Simulation summary

Crystal  Symmetry  Functional  Result
CuTi(PO4)2  P21/m  r²SCAN  cell volume per atom 11.7 Å³ per atom
K2RhBr5 (potassium rhodium bromide)  Cmcm  HSE  theoretical minimum vertical gap between the valence and conduction bands 1.96 eV; theoretical band gap with SOC 1.84 eV
Ca-Pd-Au-Sn compound Ca2Pd4AuSn3  P-4m2  r²SCAN  cell volume per atom 21.5 Å³ per atom
Fr5HF4  I4/m  r²SCAN+rVV10 shifted to the HSE06 gap  direct absorption onset at α = 1 μm⁻¹ 4.42 eV; theoretical onset energy in excess of the band gap Eg 0.54 eV; direct absorption onset at α = 10 μm⁻¹ 4.80 eV; absorption coefficient at 589 nm from direct transitions 0.00 per μm; ideal PCE at 0.5 μm absorber thickness (direct transitions only) 0.0 %
La3TiN4  Pmn21  r²SCAN  ρλ figure of merit along the worst transport axis 120 ×10⁻¹⁶ Ω m²; degree of transport spin polarisation -23 %
Sr2ZrO4 (strontium zirconium oxide)  Pbam  r²SCAN  ΔE(VB1–VB2) 0.00 eV
Ca3LaRhO6 (calcium lanthanum rhodium oxide)  R-3c  r²SCAN  magnitude of the La quadrupole coupling constant 182 MHz; highest La NQR frequency 39.0 MHz; zz component of the Rh electric-field-gradient tensor in its principal axis system 3.74 ×10²¹ V/m²; EFG asymmetry parameter η at the Rh site 0.00; zz component of the O electric-field-gradient tensor in its principal axis system 8.47 ×10²¹ V/m²; EFG asymmetry parameter η at the O site 0.32
LaScSi (lanthanum scandium silicide)  P4/nmm  r²SCAN  absorption cross section per particle volume (C_abs/V) for a small sphere immersed in water, 400 to 700 nm 14 μm²/μm³; absorption cross section per particle volume (C_abs/V) for a small sphere immersed in water, 700 to 1350 nm 5.3 μm²/μm³
RbMgMnBr5 (rubidium magnesium manganese bromide)  C2/c  HSE  size of the largest magnetic moment inside any manganese atomic sphere 4.43 μ_B
Ti2Ta3B6 (titanium tantalum boride)  Cmmm  r²SCAN  cell volume per atom 10.4 Å³ per atom
Na8CmO6  P-1  r²SCAN  effective density of states at the valence band edge at 300 K 5.6e+20 cm^-3; energy separation to the next valence band of the same spin 0.00 eV; energy spacing ΔE between the α- and β-spin valence-band tops 0.78 eV
NaIrIO6  P312  r²SCAN  nearest-neighbour bond length d(I–O) 1.93 Å; nearest-neighbour bond length d(Ir–O) 1.99 Å; nearest-neighbour bond length d(Na–O) 2.41 Å